We ran PBEsol on K2NiF4-type Ba2SnO4 ((110) in-plane biaxial strain of -3%) (remark: without LO-TO splitting) and found that its top zone-centre optical mode is 629 cm-1.